Computed values

Formula & Case & Method & Remark & Core-level Mo 3d5/2 binding energy (from the Fermi level, calibrated to one measured line) [eV] & Core-level Mo 3d5/2 binding-energy shift (relative to the substrate's own line) [eV] \\
\hline
p(2×1)-O/Mo(110) (0.5 ML, threefold hollow) & surface Mo atom (bonded to O and 10 Mo, and to O of the adsorbate; 1.2 Å below the adsorbate-free surface's top heavy atom; one of 2 alike) beside reacted N2O (split into N2 (on Mo) and O (on Mo)), coverage = 0.89/nm2 & RPBE ΔSCF on r2SCAN+rVV10 geometries & other products may be lower & 228.22 & 0.32 \\